{"formula": "ZrO2 (amorphous) contacted on both sides by TiN(001)", "case": "mean line of the regular N atoms inside the electrode in a stack", "xc": "PBEsol on r2SCAN geometries", "remark": "one small model of the interface; the stack has a lower, rebuilt form", "SD of the initial-state N 1s CLS over atomic sites [eV]": 0.03}